Relaxed structures from a DFT study of the gas-phase silylation Zr(N(CH3)2)4 + Si2H6 → Zr(N(CH3)2)3(SiH3) + SiH3N(CH3)2

They can include metastable forms and fragments. Learned potentials proposed many of the starting structures.

A free molecule (6 C, 21 H, 3 N, 1 Si and 1 Zr atoms, singlet), relaxed in ωB97X-D3(BJ):
32
pbc="F F F"
Zr -0.096 0.051 0.057
C 1.064 2.007 -2.234
H 0.615 3.002 -2.421
H 1.464 1.637 -3.197
H 1.915 2.142 -1.549
N 0.105 1.087 -1.667
C -1.051 0.851 -2.517
H -1.771 0.174 -2.015
H -1.603 1.785 -2.732
H -0.775 0.381 -3.481
C -0.761 -2.532 1.085
H -0.062 -3.384 1.187
H -1.787 -2.901 1.272
H -0.534 -1.82 1.904
N -0.646 -1.875 -0.207
C -0.981 -2.729 -1.324
H -0.871 -2.18 -2.272
H -2.025 -3.095 -1.26
H -0.321 -3.616 -1.371
C 2.27 -0.561 2.166
H 2.159 -0.315 3.24
H 1.988 -1.616 2.028
H 3.343 -0.465 1.913
N 1.45 0.292 1.336
C 1.766 1.705 1.46
H 1.081 2.313 0.835
H 2.799 1.935 1.132
H 1.644 2.068 2.497
Si -2.233 1.217 1.32
H -3.428 1.437 0.437
H -1.945 2.574 1.895
H -2.771 0.43 2.481

The products' complex (8 C, 30 H, 4 N, 2 Si and 1 Zr atoms, singlet), relaxed in ωB97X-D3(BJ):
45
pbc="F F F"
Zr 0.183 0.001 0.343
C 0.711 -0.278 3.399
H -0.308 -0.682 3.322
H 1.317 -1.007 3.973
H 0.666 0.655 3.996
N 1.274 -0.047 2.083
C 2.647 0.409 2.184
H 3.287 -0.348 2.679
H 2.727 1.347 2.767
H 3.074 0.603 1.19
C -2.371 1.467 -1.404
H -1.976 2.444 -1.098
H -3 1.602 -2.302
H -3.003 1.08 -0.592
N -1.261 0.532 -1.669
C -1.796 -0.745 -2.175
H -2.501 -1.165 -1.444
H -2.32 -0.611 -3.14
H -0.981 -1.466 -2.322
C 2.781 0.243 -1.398
H 3.7 -0.253 -1.03
H 2.738 1.25 -0.952
H 2.893 0.376 -2.493
N 1.593 -0.514 -1.067
C 1.641 -1.873 -1.559
H 0.78 -2.456 -1.185
H 2.557 -2.401 -1.227
H 1.611 -1.922 -2.667
C -2.377 -0.481 1.599
H -2.117 0.598 1.631
H -3.364 -0.559 1.098
H -2.512 -0.802 2.651
N -1.34 -1.226 0.923
C -1.51 -2.655 0.964
H -0.655 -3.158 0.482
H -2.43 -2.988 0.44
H -1.57 -3.035 2.003
Si -0.091 1.233 -2.803
H -0.89 2.003 -3.803
H 0.631 0.171 -3.534
H 0.8 2.18 -2.104
Si 0.131 2.672 0.914
H -0.564 3.717 0.083
H 1.558 3.15 0.935
H -0.363 2.942 2.307
